Q: What does hybrid DFT (HSE06) give for H interstitial near the o-HfO₂(100)/a-Al₂O₃ interface (1.5 Å into the orthorhombic HfO2 from interface 1, bonded to 1 Hf + 1 O at charge +1, bonded to 2 Hf at charge -1) (remark: one site in one model; a metastable level; the H stays a proton, with its electrons on the stack's own atoms; this method missed its lab check)?
A: The trap energy ET − EV for the 0/-1 transition, with respect to the a-Al₂O₃ valence band is 2.28 eV and the Ec − E(0/-1), amorphous Al₂O₃ is 3.15 eV.

Q: What does ωB97X-D3(BJ) give for the protonolysis reaction TaCl₅ + CH₃C(O)OH → Ta(CH₃C(O)O)Cl₄ + HCl in the gas phase?
A: The entropy of reaction at 298 K and 1 bar is -28.9 J/(mol K) and the zero-point energy difference (products minus reactants) is -11.6 kJ mol⁻¹.

Q: What does DFT (r2SCAN) give for an In atom (bonded to 6 O; 3.12 Å from the defect) at interstitial H (charge +1; as a hydroxyl; nearest metals In at 2.4 Å, In at 2.6 Å, Ga at 3.0 Å, In at 3.1 Å and In at 3.3 Å) in amorphous InGaZnO_x (In/Ga/Zn molar ratio 3/2/1) (remark: such values missed their lab check, which had only other elements; a learned potential made the glass)?
A: The C_Q (e²qQ/h) of ¹¹⁵In is 153 MHz and the quadrupolar asymmetry is 0.37.

Task: estimate the harmonic transition-state theory on optB88-vdW//rev-vdW-DF2 result for the elementary step CH₃CH₂OH* → CH₃CH₂O* + H* on PF₃-covered Mo(110) with 3.6 preadsorbed PF₃ per nm² (simulation cell of 1.12 nm² in the surface plane) (remark: the same calculation in rev-vdW-DF2 missed its lab check on clean surfaces' barriers).
Answer: decadic logarithm of the forward rate coefficient in s⁻¹ at 200 °C 11.0, decadic logarithm of the forward rate coefficient in s⁻¹ at 300 °C 11.4, decadic logarithm of the forward rate coefficient in s⁻¹ at 400 °C 11.7 and 300 °C reverse rate constant per site at unit coverages, log10(k/s⁻¹) -0.9

Task: estimate the TASK result for Si on Hf's site near the interface of monoclinic HfO2(001) on amorphous SiO2 (interface 2 + 0.4 Å into m-HfO₂, 7 oxygen neighbours) (remark: one site in one model; shallow levels aren't counted; includes a wider rearrangement of the stack).
Answer: favored charge state at EF = EV of monoclinic HfO₂ 2 e and thermodynamically stable charge q with EF at EC of monoclinic HfO₂ -2 e

Q: What does ωB97M-V/SMD//B3LYP-D4 with no outer waters give for [CeO(C₂H₅NO₂)(H₂O)₅]2+ in water (pentagonal bipyramidal, singlet, ligand bound by 1 carboxyl O, protonated at amine N; ligand, in any protonation state: glycinate)?
A: The ligand carboxyl O–Ce Wiberg bond order is 0.44, the Ce–O(oxo) Wiberg bond order is 2.27, the smallest Ce–O(water) Wiberg bond index (WBI) is 0.30 and the highest Wiberg bond index (WBI) between Ce and a coordinated water molecule is 0.33.

Q: What does DFT (r2SCAN) give for substitutional Tl on the Si site at the interstitial-type Frank partial dislocation in silicon (Si) (No. 227) (Burgers vector 1/3⟨111⟩, line along ⟨110⟩, fault plane (111), core structure: 5/7 ring, with every atom fourfold, one defect per 15.4 Å of line) (remark: not checked against measurements)?
A: The (0/-1) transition level above the bulk valence band maximum for the defect in bulk material is 0.11 eV.

Task: estimate the transition-state theory on r²SCAN+rVV10 result for the etch step *ReF4 + *F → ReF5(g) (the Re is an adatom, and takes F from the terrace) on Re(0001) with 3.8 F/nm² on the terrace (lateral cell area of 1.05 nm²) (remark: not checked against measurements; the products lie above the transition state).
Answer: base-10 logarithm of the rate constant over the barrier, in s⁻¹, at 25 °C -5.1, base-10 logarithm of the rate constant over the barrier, in s⁻¹, at 250 °C 2.2 and base-10 logarithm of the rate constant over the barrier, in s⁻¹, at 600 °C 6.1

Task: estimate the rev-vdW-DF2//r²SCAN+rVV10 result for the reaction Al* + F* + Hdmae(g) → Al(dmae)* + HF(g) (dmae = 2-dimethylaminoethoxide) at a top Al atom (originally bonded to 3 F and 3 O) on fluorinated α-Al₂O₃(0001) with 10.2 F/nm² (on a reconstructed surface, cell area 1.37 nm²) (remark: not checked against measurements; the surface has many rebuilt forms, and lower ones may exist).
Answer: energy change on ligand uptake -2.10 eV

Q: What does r²SCAN on r²SCAN+rVV10 geometries give for a Si atom (in C4H12NSi; bonded to 2 H and N, and to O of the surface) of the adsorbed product of the step O-H* + SiH2(NEt2)2 → O-SiH2(NEt2)* + HNEt2 on OH/H-terminated Ge(100)-(2×1) (one of each per dimer, all OH on the same side of the dimer row) (adsorbed at an areal density of 0.78/nm²) (remark: the product may have lower forms)?
A: The ground-state Bader charge of Si is 2.88 e, the Q_Bader of Si (final state, incl. core-hole charge) is 2.45 e and the adsorbate Bader electron gain in the core-hole state (overstates charge transfer) is 0.29.

Q: What does DFT (r2SCAN) give for a Zn atom (bonded to 4 O; 3.11 Å from the defect) at an O vacancy (charge 0; the missing O was bonded to 3 In; nearest metals In at 1.6 Å, In at 2.0 Å, In at 2.4 Å, Zn at 3.1 Å and In at 3.5 Å) in In-Zn-O in the amorphous phase (In:Zn at. ratio 2:1) (remark: not checked against measurements; a learned potential made the glass; with the core hole its sign may differ)?
A: The initial-state Zn 1s binding energy relative to the average for zinc in the defect-free film is 0.56 eV and the initial-state Zn 1s core-level shift (CLS) from the same atom's binding energy in the pristine structure is 0.26 eV.

Task: estimate the DFT (r2SCAN) result for grain boundary diffusion of Co along the Σ5 (210)[001] symmetric tilt grain boundary in fcc Cu (remark: this method missed its lab check).
Answer: activation energy Q for diffusion parallel to [001], incl. any defect formation 0.85 eV, activation energy Q for diffusion parallel to [12̄0], incl. any defect formation 0.85 eV, minimum activation energy over directions, referenced to bulk diffusion -1.14 eV and activation energy in the easiest direction minus the bulk value, plus the segregation energy -1.14 eV

Task: estimate the PBE0-D3(BJ)//ωB97X-D3(BJ) result for the reactant complex (RC) of the oxidative addition RhCl(CO)(g) + HBr(g) → RhHBrCl(CO)(g) (triplet spin state) (remark: not checked against measurements).
Answer: ΔH(298 K) relative to separated reactants -48.8 kJ mol⁻¹

Q: What does HSE06 on r²SCAN+rVV10 geometries give for a Pca2_1 ZrO₂ (011) slab in vacuum (8 cation layers) (bulk P along [001], NH-substituted surfaces (3 O replaced per 38 Å² on each)) (remark: not checked against measurements; sensitive to the arrangement of H)?
A: The electron potential energy in vacuum outside the positive polar surface minus that outside the negative one is -0.52 eV.

Q: What does DFT (r2SCAN) give for the nitrogen dangling bond (two silicon neighbors) with added chlorine close to the interface between Si₄O₅N₂ and (001) silicon (distance from interface 2 into the amorphous Si₄O₅N₂: 4.5 Å) (remark: one site in one model; the site was built around H, so may be tight; a lower structure may be missing; not checked against measurements)?
A: The reaction energy ΔE for passivation with a reservoir of Cl₂ molecules (Fermi level in the middle of the silicon band gap, negative when exothermic) is -0.16 eV and the energy change on passivation by HCl, giving off 1/2 H₂, with the Fermi level at the centre of the silicon band gap (negative if energy is released) is 0.81 eV.

Q: What does DD-PBE0 on HSE06 geometries give for Hg on the Si site in beta-silicon nitride (charge -1, spin 1/2, about Cs symmetry, nucleus: N with 2 Si at 1.65 to 1.66 Å and 1 Hg at 2.07 Å, 3.39 Å from the atom with the most spin, mean of 2 alike)?
A: The isotropic hyperfine parameter A_iso of ¹⁴N is 2.50 MHz, the axial part b of the ¹⁴N hyperfine interaction (A∥ = a_iso + 2b) is 3.18 MHz, the CQ(¹⁴N) is -1.75 MHz and the site spin magnetisation (Voronoi-cell integration) is 0.054 electrons.